Simulation summary

crystal  system  functional  remark  result
amorphous TiSi with one Ti atom replaced by Zr  average over sites  r2SCAN meta-GGA  not checked against measurements; a learned potential made the glass; sites were chosen for an easy hop of the host's atom  impurity–vacancy binding energy with a neighboring V_Ti (positive values mean attraction) 0.21 eV; vacancy exchange barrier with a neighboring Ti vacancy 1.02 eV; relative activation energy for vacancy hopping vs Ti (barrier difference less binding) -0.16 eV
Zn on Ti's site in amorphous TiSi  mean over sites  r2SCAN meta-GGA  not checked against measurements; a learned potential made the glass; some hops differ from the host atom's; only 1 site gave a value; sites were chosen for an easy hop of the host's atom  impurity–vacancy binding energy with a neighboring V_Ti (positive values mean attraction) -0.31 eV; relative activation energy for vacancy hopping vs Ti (barrier difference less binding) -0.35 eV